Computed values

We ran rev-vdW-DF2 on single Cl atom on RhAl(110) (Al/Rh termination) with 5.9 preadsorbed AlCl per nm² (periodic surface cell of 1.01 square nanometres) (remark: an adsorbed state may be short-lived) and found that its net Bader charge on the adsorbate is -0.69 e, its work function change on adsorption is -0.01 eV and its highest harmonic wavenumber of the adsorbate is 197 cm-1.
When SiH2I2 adsorbed on Si-terminated tetragonal WSi2(112) precovered with 4.0 N(CH3)2 per nm² (1.24 nm² cell) is calculated with rev-vdW-DF2, the net Bader charge on the adsorbate is 0.01 e, the work function change on adsorption is 0.09 eV and the highest harmonic wavenumber of the adsorbate is 2200 cm-1.
We ran rev-vdW-DF2 on Si₂H₆ on I/Mo(110) at an I precoverage of 5.3 atoms/nm² (periodic surface cell of 1.12 square nanometres) (remark: an adsorbed state may be short-lived; only a state on top of the layer, and a chemisorbed one may have been missed; it may split as it lands) and found that its net Bader charge on the adsorbate is -0.02 e, its work function change on adsorption is 0.09 eV and its highest harmonic wavenumber of the adsorbate is 2160 cm-1.
We ran rev-vdW-DF2 on SiCl4 adsorbed on Si-terminated NiSi2(111) precovered with 8.7 Cl per nm² (1.15 nm² cell) (remark: the surface itself rearranges) and found that its net Bader charge on the adsorbate is 0.01 e, its work function change on adsorption is -0.01 eV and its highest harmonic wavenumber of the adsorbate is 595 cm-1.